Simulation summary

Formula; Symmetry; Functional; Result
Ba2TeBr2; P-3m1; r²SCAN+rVV10; "number of 5p electrons per barium atom in filled states 6.0; occupied Ba 5p band center relative to the valence band maximum -12.23 eV; number of 5s electrons per tellurium atom in filled states 1.9; occupied Te 5s band center relative to the valence band maximum -8.76 eV; number of 5p electrons per tellurium atom in filled states 5.4; occupied Te 5p band center relative to the valence band maximum -0.32 eV"
CuGaGeS4; I-4; DFT-r2SCAN; "number of 3d electrons per copper atom in filled states 9.7; occupied Cu 3d band center relative to the valence band maximum -1.32 eV; number of 4s electrons per gallium atom in filled states 1.0; occupied Ga 4s band center relative to the valence band maximum -8.18 eV; number of 4p electrons per gallium atom in filled states 1.7; number of 4s electrons per germanium atom in filled states 1.2"
Li4InSbO6; C2; DFT-r2SCAN; "number of 5p electrons per antimony atom in filled states 1.1; occupied Sb 5p band center relative to the valence band maximum -3.97 eV; number of 2p electrons per oxygen atom in filled states 5.1; occupied O 2p band center relative to the valence band maximum -1.80 eV"
Mg14GaBi; Amm2; DFT-r2SCAN; "number of 6p electrons per bismuth atom in filled states 4.3; occupied Bi 6p band centre relative to E_F -3.43 eV"
Zr6RhIn; R-3; DFT-r2SCAN; "number of 4d electrons per zirconium atom in filled states 3.1; occupied Zr 4d band centre relative to E_F -1.56 eV; number of 4d electrons per rhodium atom in filled states 8.2; occupied Rh 4d band centre relative to E_F -3.03 eV; number of 5s electrons per indium atom in filled states 1.1; occupied In 5s band centre relative to E_F -6.25 eV"
UVI6; C2/m; r²SCAN+U+rVV10; "number of 6d electrons per uranium atom in filled states 2.4; number of 5f electrons per uranium atom in filled states 2.9; occupied U 5f band center relative to the valence band maximum -0.60 eV; number of 3d electrons per vanadium atom in filled states 3.7; occupied V 3d band center relative to the valence band maximum -1.07 eV; number of 5p electrons per iodine atom in filled states 5.2"
ordered Ta0.5Nb0.5Se2; P-6m2; r²SCAN+rVV10; "number of 5d electrons per tantalum atom in filled states 3.8; number of 4d electrons per niobium atom in filled states 4.0; number of 4p electrons per selenium atom in filled states 4.3; occupied Se 4p band centre relative to E_F -3.06 eV"
Y6MgZn2; Immm; DFT-r2SCAN; "number of 4d electrons per yttrium atom in filled states 2.2; occupied Y 4d band centre relative to E_F -1.02 eV; number of 3d electrons per zinc atom in filled states 9.9; occupied Zn 3d band centre relative to E_F -7.16 eV"
TiNbSnN; P-6m2; DFT-r2SCAN; "number of 5p electrons per tin atom in filled states 2.8; occupied Sn 5p band centre relative to E_F -3.79 eV; number of 2p electrons per nitrogen atom in filled states 4.0; occupied N 2p band centre relative to E_F -6.04 eV"
ordered Sr0.5Ca0.5In0.5Al0.5; F-43m; DFT-r2SCAN; "number of 5s electrons per indium atom in filled states 1.6; occupied In 5s band centre relative to E_F -5.27 eV; number of 5p electrons per indium atom in filled states 2.7; occupied In 5p band centre relative to E_F -1.41 eV; number of 3p electrons per aluminum atom in filled states 2.6; occupied Al 3p band centre relative to E_F -1.32 eV"
Mg3Sb2; Fdd2; r²SCAN+rVV10; "number of 5s electrons per antimony atom in filled states 1.8; occupied Sb 5s band center relative to the valence band maximum -9.20 eV; number of 5p electrons per antimony atom in filled states 4.9; occupied Sb 5p band center relative to the valence band maximum -2.26 eV"
TiNbMnFe; P4mm; DFT-r2SCAN; "number of 3d electrons per iron atom in filled states 6.9; occupied Fe 3d band centre relative to E_F -1.88 eV"